dithallium oxide (R-3m, No. 166) | r²SCAN | formation energy: -0.66 eV/atom [measured: formation enthalpy = -42.1 kcal/mol]
BaPa2VN5 (Immm, No. 71) | r²SCAN | formation energy: -1.67 eV/atom
Li4BeZnGe2 (R3m) | r²SCAN | formation energy: -0.29 eV/atom
Ag2MnSnTe4 (I-42m, No. 121) | r²SCAN | formation energy: -0.27 eV/atom
SbAs3Te2S4 (P21, No. 4) | r2SCAN+D4 | formation energy: -0.11 eV/atom
LiCeOsSi2 (P4/nmm, No. 129) | r²SCAN | formation energy: -0.65 eV/atom
Sc3Ir3Si2B (P-62m) | r²SCAN | formation energy: -1.03 eV/atom
La2FeCrO6 (P21/c) | r2SCAN+U | formation energy: -3.02 eV/atom
Cs3NiCl5 (I4/mcm) | PBE | formation energy: -1.56 eV/atom
MgPdH6 (Fm-3m, No. 225) | r²SCAN | formation energy: 0.08 eV/atom
CdNiO3 (R-3, No. 148) | r²SCAN | formation energy: -1.04 eV/atom
AuTeCl7 (P-1, No. 2) | r2SCAN+D4 | formation energy: -0.64 eV/atom
Fe3TiO6 (P-1) | r2SCAN+U | formation energy: -2.07 eV/atom
Ac2NiCoO6 (P-3m1, No. 164) | r2SCAN+U | formation energy: -2.50 eV/atom
K2FeAs2 (Ibam, No. 72) | r²SCAN | formation energy: -0.43 eV/atom
Hf3InN (Pm-3m, No. 221) | r2SCAN+rVV10 | formation energy: -0.84 eV/atom